DFT results

1. monoclinic Hg3USe2Cl6 (C2/m): r²SCAN+rVV10 Hg 5d electron count per atom (filled states) 9.9, occupied Hg 5d band center relative to the valence band maximum -7.03 eV, U 6d electron count per atom (filled states) 2.2, U 5f electron count per atom (filled states) 2.8, occupied U 5f band center relative to the valence band maximum -0.93 eV, Se 4p electron count per atom (filled states) 4.6
2. SrIr3P2 (C2/m): r2SCAN Ir 5d electron count per atom (filled states) 8.0, normalized first moment of the occupied Ir 5d projected density of states about E_F -3.20 eV, P 3p electron count per atom (filled states) 3.6, normalized first moment of the occupied P 3p projected density of states about E_F -5.23 eV
3. monoclinic TlMnTiCl6 (Cc): r²SCAN+U+rVV10 Tl 6s electron count per atom (filled states) 2.0, occupied Tl 6s band center relative to the valence band maximum -3.72 eV, Tl 6p electron count per atom (filled states) 0.7, Mn 3d electron count per atom (filled states) 5.2, occupied Mn 3d band center relative to the valence band maximum -3.44 eV, Ti 3d electron count per atom (filled states) 2.4
4. ZrAuSn2 (P4/nmm): r2SCAN Sn 5p electron count per atom (filled states) 2.8, normalized first moment of the occupied Sn 5p projected density of states about E_F -3.34 eV
5. triclinic C11H24BrNO2 (P-1): r²SCAN+rVV10 C 2p electron count per atom (filled states) 3.0, occupied C 2p band center relative to the valence band maximum -4.41 eV, H 1s electron count per atom (filled states) 0.7, occupied H 1s band center relative to the valence band maximum -4.70 eV, O 2p electron count per atom (filled states) 4.6, occupied O 2p band center relative to the valence band maximum -4.05 eV
6. triclinic C3H10Cl5Hg2N (P-1): r²SCAN+rVV10 C 2p electron count per atom (filled states) 3.1, occupied C 2p band center relative to the valence band maximum -4.36 eV, Cl 3p electron count per atom (filled states) 5.6, occupied Cl 3p band center relative to the valence band maximum -1.34 eV
7. LaNiO3 (R-3c): r²SCAN+U O 2p electron count per atom (filled states) 4.9, normalized first moment of the occupied O 2p projected density of states about E_F -2.88 eV
8. tetragonal Mn3Ir (P4/mmm): r2SCAN Mn 3d electron count per atom (filled states) 5.5, normalized first moment of the occupied Mn 3d projected density of states about E_F -3.42 eV, Ir 5d electron count per atom (filled states) 8.2, normalized first moment of the occupied Ir 5d projected density of states about E_F -3.22 eV
9. monoclinic Ba5Sr5Ca2 (C2/m): r2SCAN Ba 5p electron count per atom (filled states) 6.0, normalized first moment of the occupied Ba 5p projected density of states about E_F -14.63 eV
10. orthorhombic SmCoGe2 (Cmcm): r2SCAN Sm 5d electron count per atom (filled states) 2.2, normalized first moment of the occupied Sm 5d projected density of states about E_F -2.70 eV, Co 3d electron count per atom (filled states) 8.0, normalized first moment of the occupied Co 3d projected density of states about E_F -1.53 eV, Ge 4s electron count per atom (filled states) 1.4, normalized first moment of the occupied Ge 4s projected density of states about E_F -9.01 eV
11. Mn2TeSe3 (Pm): r²SCAN+rVV10 Se 4p electron count per atom (filled states) 4.6, normalized first moment of the occupied Se 4p projected density of states about E_F -3.22 eV
12. LiNi(SO4)2 (P1): r²SCAN+U Ni 3d electron count per atom (filled states) 8.1, occupied Ni 3d band center relative to the valence band maximum -2.95 eV, S 3p electron count per atom (filled states) 1.2, occupied S 3p band center relative to the valence band maximum -6.31 eV, O 2p electron count per atom (filled states) 4.9, occupied O 2p band center relative to the valence band maximum -3.18 eV